When intermetallic RuIr in No. 187 is calculated with WC, the DOS near EF (about ±0.2 eV) is 0.860 states/eV per atom and the average electron speed at the Fermi level is 5.637 10⁵ m/s.
When intermetallic Mo3Co in No. 123 is calculated with vdW-DF-C09, the DOS near EF (about ±0.2 eV) is 1.237 states/eV per atom, the average electron speed at the Fermi level is 3.371 10⁵ m/s, the spin polarization near EF is -16.59 % and the largest local spin magnetic moment μ_spin is 1.176 μB.
When MnPdNiIn in F-43m is calculated with DFT (PBE), the DOS near EF (about ±0.2 eV) is 0.569 states/eV per atom, the average electron speed at the Fermi level is 5.693 10⁵ m/s, the spin polarization near EF is -28.63 % and the largest local spin magnetic moment μ_spin is 3.722 μB.
We ran DFT (PBEsol) on rock salt TiC in No. 225 and found that its DOS near EF (about ±0.2 eV) is 0.150 states/eV per atom and its average electron speed at the Fermi level is 5.642 10⁵ m/s.
When CuFeOSe in No. 156 is calculated with revPBE (remark: not the ground state), the DOS near EF (about ±0.2 eV) is 0.639 states/eV per atom, the average electron speed at the Fermi level is 2.189 10⁵ m/s, the spin polarization near EF is -51.90 % and the largest local spin magnetic moment μ_spin is 3.551 μB.
We ran DFT (r2SCAN) on Zr4WC5 (zirconium tungsten carbide) in No. 166 (+2% biaxial strain in the (0001) plane, other dimensions held) and found that its DOS near EF (about ±0.2 eV) is 0.216 states/eV per atom, its strain energy per atom is 17.97 meV atom⁻¹ and its direction-averaged in-plane stress σip (positive for tension) is 11.28 GPa.
When RuCo2NiSi4 (ruthenium cobalt nickel silicide) in No. 166 is calculated with WC, the DOS near EF (about ±0.2 eV) is 0.390 states/eV per atom.
When intermetallic Fe2IrNi5 in No. 139 is calculated with optB88-vdW, the DOS near EF (about ±0.2 eV) is 0.873 states/eV per atom, the spin polarization near EF is -35.83 % and the largest local spin magnetic moment μ_spin is 2.912 μB.
When intermetallic Fe2Co5Cu3 in No. 156 (on the lattice of Fe2Co5Pd3) is calculated with DFT (PBEsol), the DOS near EF (about ±0.2 eV) is 1.004 states/eV per atom, the spin polarization near EF is -64.69 % and the largest local spin magnetic moment μ_spin is 2.567 μB.
When NaSn2As2 in R-3m (-0.75% biaxial strain in the (0001) plane) is calculated with DFT (PBEsol), the DOS near EF (about ±0.2 eV) is 0.311 states/eV per atom, the strain energy per atom is 1.045 meV atom⁻¹ and the direction-averaged in-plane stress σip (positive for tension) is -0.849 GPa.
We ran DFT (PBE) on InBAsSb in No. 25 and found that its DOS near EF (about ±0.2 eV) is 0.478 states/eV per atom and its average electron speed at the Fermi level is 6.308 10⁵ m/s.
When Mn3AlC in Pm-3m is calculated with DFT (PBEsol), the DOS near EF (about ±0.2 eV) is 0.736 states/eV per atom, the spin polarization near EF is -38.38 % and the largest local spin magnetic moment μ_spin is 1.288 μB. As measured, Mn3AlC (Pm-3m) has an ordered moment of 1.25 μB (perovskite type, for Mn).
When Li2CuTlAs2 (lithium copper thallium arsenide) in No. 160 (at 10 GPa) is calculated with DFT (r2SCAN), the DOS near EF (about ±0.2 eV) is 0.072 states/eV per atom.
We ran AM05 on ordered CoHg0.5Cd0.5 in No. 225 (remark: not the ground state) and found that its DOS near EF (about ±0.2 eV) is 2.170 states/eV per atom, its average electron speed at the Fermi level is 1.240 10⁵ m/s and its largest local spin magnetic moment μ_spin is 0.981 μB.
We ran r2SCAN+rVV10+SOC on WSnTe4 (tungsten tin telluride) in No. 156 and found that its DOS near EF (about ±0.2 eV) is 0.608 states/eV per atom.
We ran revPBE on intermetallic Ag3In3Bi2 in No. 6 (+2% biaxial strain in the (001) plane) and found that its DOS near EF (about ±0.2 eV) is 0.404 states/eV per atom.
We ran DFT (PBE) on Nb3VCN3 in No. 25 (+2% uniaxial strain along [010], other dimensions held) and found that its DOS near EF (about ±0.2 eV) is 0.576 states/eV per atom, its strain energy per atom is 7.464 meV atom⁻¹ and its σ (uniaxial, tension positive) is 11.43 GPa.
When Fe2Ni4GeSi in No. 123 (-1% biaxial strain in the (001) plane) is calculated with DFT (LDA), the DOS near EF (about ±0.2 eV) is 1.134 states/eV per atom, the spin polarization near EF is -57.51 %, the largest local spin magnetic moment μ_spin is 2.036 μB, the strain energy per atom is 1.273 meV atom⁻¹ and the direction-averaged in-plane stress σip (positive for tension) is -2.564 GPa.
We ran WC on intermetallic Zr2FeCu3 in No. 166 (remark: doubtful) and found that its DOS near EF (about ±0.2 eV) is 0.893 states/eV per atom.
We ran DFT (r2SCAN) on CsCl-type VFe (remark: doubtful) and found that its DOS near EF (about ±0.2 eV) is 0.807 states/eV per atom, its average electron speed at the Fermi level is 3.736 10⁵ m/s, its spin polarization near EF is 17.85 % and its largest local spin magnetic moment μ_spin is 2.527 μB. In experiments on it, the ordered moment is 1.14 μB (CsCl type, ordered, for Fe, approximate, derived from sublattice moments of 80% ordered sample).
When intermetallic V6GaPb in No. 200 is calculated with WC, the DOS near EF (about ±0.2 eV) is 1.828 states/eV per atom and the largest local spin magnetic moment μ_spin is 0.000 μB.
When InGaNAs in No. 160 is calculated with DFT (PBE), the DOS near EF (about ±0.2 eV) is 0.101 states/eV per atom.
We ran DFT (r2SCAN) on LaRhGe3 (lanthanum rhodium germanide) in No. 107 (on the lattice of LaRhSi3) and found that its DOS near EF (about ±0.2 eV) is 0.291 states/eV per atom.
When CuZnO2 (copper zinc oxide) in No. 156 is calculated with DFT (PBE), the DOS near EF (about ±0.2 eV) is 0.645 states/eV per atom, the spin polarization near EF is -35.05 % and the largest local spin magnetic moment μ_spin is 0.434 μB.
When VAsH in No. 156 is calculated with PBE+D3(BJ), the DOS near EF (about ±0.2 eV) is 0.569 states/eV per atom.
We ran DFT (PBEsol) on Hf2N (hafnium nitride) in No. 136 (-2.4% biaxial strain in the (110) plane) and found that its DOS near EF (about ±0.2 eV) is 0.408 states/eV per atom, its strain energy per atom is 26.49 meV atom⁻¹ and its direction-averaged in-plane stress σip (positive for tension) is -12.28 GPa.
When intermetallic TiNbCu4Al2 in No. 123 is calculated with DFT (PBE), the DOS near EF (about ±0.2 eV) is 0.505 states/eV per atom.
When GeAl2SiO6 in No. 187 (at 3 GPa) is calculated with DFT (PBE), the DOS near EF (about ±0.2 eV) is 0.171 states/eV per atom.
When NbZrV2Si4 (niobium zirconium vanadium silicide) in No. 25 (at 12 GPa) is calculated with DFT (PBEsol), the DOS near EF (about ±0.2 eV) is 0.669 states/eV per atom.
When intermetallic Ni3Cu3Sn2 in No. 166 (at 10 GPa) is calculated with DFT (PBE), the DOS near EF (about ±0.2 eV) is 0.403 states/eV per atom.
We ran revTPSS on RuTaCN in No. 186 (on the lattice of RuMoCN) and found that its DOS near EF (about ±0.2 eV) is 0.650 states/eV per atom.
We ran MS2 on ZrVC2 (zirconium vanadium carbide) in No. 166 (on the lattice of ZrTaC2) and found that its DOS near EF (about ±0.2 eV) is 0.484 states/eV per atom and its average electron speed at the Fermi level is 3.836 10⁵ m/s.